Computed values

With r²SCAN+rVV10, we obtain for a neutral S vacancy defect (v_S) in Au2 Ge1 S3 (Cmc2_1, #36) (S-rich growth, Wyckoff site 8b at x = 0.16, y = 0.22, z = 0.26) an unrelaxed defect formation energy of 3.25 eV and a net magnetic moment change Δμ of 0.0 μB. Calculations on a neutral Y vacancy defect (v_Y) in cubic Laves phase YIr2 (Y-rich) with r2SCAN yield an unrelaxed defect formation energy of 4.38 eV and a net magnetic moment change Δμ of 0.0 μB.